Q: What does r2SCAN+rVV10 give for a (010)-oriented surface of NiSi [Pmmn] (8.1 Å film)?
A: The work function φ is 5.01 eV.
Experimentally, NiSi (Pnma) has a work function of 4.7 eV.

Q: What does r²SCAN give for a tellurium substitutional on phosphorus in LaRu2P2 [I4/mmm] (1 in 10)?
A: The density of states within about 0.4 eV of the Fermi energy is 0.464 states/eV per atom.

Q: What does DFT-LDA give for ordered Zr0.8Ti0.2N [R-3m]?
A: The density of states within about 0.4 eV of the Fermi energy is 0.355 states/eV per atom.

Task: estimate the GGA-PBE result for ReSTe [F-43m].
Answer: enthalpy of formation -0.36 eV per atom

Task: estimate the r²SCAN result for a (100)-oriented surface of TiNbGe2Si2 [C2] (6.4 Å film) (remark: doubtful: the k-mesh, or the interpolation on it, may be too coarse).
Answer: density of states within about 0.2 eV of the Fermi energy 0.501 states/eV per atom

Task: estimate the r²SCAN result for a (0001)-oriented surface of CoTiO3 [R-3] (9.3 Å film).
Answer: ionization potential (IP) 4.52 eV

Q: What does r²SCAN give for ordered Zr0.75Ti0.25N [P4/mmm]?
A: The density of states within about 0.4 eV of the Fermi energy is 0.373 states/eV per atom.

Q: What does GGA-PBE give for NaLi2S3 [Amm2] (remark: doubtful: the gap is so narrow that the bands may be inverted)?
A: The me* is 0.30 m0.